DFT results

We ran PET-MAD-S 1.6 (machine-learned potential) on orthorhombic Re5Ag3 [Cmm2] and found that its lowest optical phonon frequency at Γ (imaginary shown as negative) is -87.95 1/cm.
When monoclinic C10H8N6 [P21/c] is calculated with r2SCAN+D4, the hole effective mass m_h* harmonically averaged over directions is 3.335 mₑ.
When orthorhombic Sc5Ir6Al [Immm] is calculated with N12, the mean atomic volume is 15.7 Å³/atom.
When trigonal Sr2CdH6 [P-3m1] (keeping the Sr2MgH6 lattice) is calculated with PBEsol, the θ_D from the mean sound velocity is 424.3 K.
We ran HISS+SOC on tetragonal Ir5Ni3 [I-4m2] (-2.4% biaxial strain parallel to (001), zero out-of-plane strain) and found that its theoretical bandgap energy is 0.00 eV.
When MgPb3S4 [C2/m] (+1% biaxial strain in the (001) plane) is calculated with TPSSh, the theoretical bandgap energy is 1.31 eV.
We ran HSE12s on hexagonal MoCo3B2 [P6/mmm] and found that its theoretical bandgap energy is 0.00 eV.
When PbGe7SeTe7 [Cm] (-3% uniaxial strain along [100]) is calculated with PBEsol, the electron band mass is 0.17 mₑ.
When Ru2FeAl [Fm-3m] (-0.8% biaxial strain in the (110) plane) is calculated with HSE06 (remark: not the ground state), the density of states N(E) averaged over approximately E_F ± 0.2 eV is 0.535 states/eV per atom, the DOS spin polarization near E_F is 69.47 % and the largest local spin magnetic moment μ_spin is 3.376 μ_B.
We ran rev-vdW-DF2 on monoclinic TeAsBr [C2/m] and found that its electron band mass is 0.21 mₑ.
When monoclinic SnPtSSe3 [Pm] is calculated with BEEF-vdW, the VRH shear modulus G is 13.66 GPa, the Young's modulus E in the Hill approximation is 33.50 GPa and the VRH Poisson's ratio is 0.226.
We ran HSE06+D3(BJ) on monoclinic Ga3BN2Sb2 [Pm] and found that its mean atomic volume is 15.8 Å³/atom.